formula & symmetry & functional & ΔH$_{f}$ [eV atom⁻¹] & observed \\
\hline
Ru$_{2}$NbTi & Fm$\bar{3}$m & PET-OMAD-S (machine-learned potential) & -0.46 & - \\
GaCuAgSc & F$\bar{4}$3m & DFT (PBEsol) & -0.34 & - \\
PdMo & Pmma & r2SCAN meta-GGA & 0.01 & - \\
LiAgB2Te4 & I-4 & r2SCAN meta-GGA & -0.07 & - \\
SnWO$_{4}$ & Cmmm & r2SCAN meta-GGA & -1.78 & SnWO4 (phase not stated): formation enthalpy -1163 kJ/mol (298 K) \\
K$_{2}$PoI$_{6}$ & I4/m & PET-MAD-S 1.6 (machine-learned potential) & -1.09 & - \\
Sr3Hf2PbO9 & P-3m1 & DFT-LDA & -3.11 & - \\
Be$_{5}$Cd$_{2}$Te$_{7}$ & R3m & MACE-MPA-0 (machine-learned potential) & -0.34 & - \\